Simulation summary

## O vacancy near the amorphous SiO2/β-Ga2O3(010) interface, within a-SiO2, 4.3 Å beyond interface 1, first shell of 2 Si
HSE06 results
remark: one site in one model; this method missed its lab check
isotropic Si-29 hyperfine coupling of the atom with the most spin (charge state +1): -267.3 MHz

## β-Si3N4(0001) with 6.0 NH2 and 6.0 NH per nm², band of the N-H stretch of weakly hydrogen-bonded NH2 bonded to Hf and Si (the higher in wavenumber of 2 such; one mode per cell) at the reacting site after the step N-H* + HfBr4 → N-HfBr3* + HBr, 1.5 nm² cell
rev-vdW-DF2 results
remark: not checked against measurements; the product may have lower forms
infrared intensity (per cell, field normal to the surface): 5.3 km/mol

## wz-ZnS with a cation-site Cd concentration of 41.7%, no applied stress, one SQS realization with cell contents Zn28Cd20S48, uniformly poled (one domain)
r2SCAN results
remark: not checked against measurements
elastic constant C11: 104 GPa
elastic constant C12: 55 GPa
elastic constant C13: 46 GPa
elastic constant C33: 122 GPa
elastic constant C44: 22 GPa

## interstitial H near the interface of orthorhombic HfO2(100) on amorphous SiO2, 0.9 Å into the amorphous SiO2 from interface 1, bonded to 1 O at charge +1, bonded to 1 Si at charge -1
HISS results
remark: one site in one model; shallow levels aren't counted
stable charge with the Fermi level at the VBM of orthorhombic HfO2: 1 e
stable charge with the Fermi level at the CBM of orthorhombic HfO2: -1 e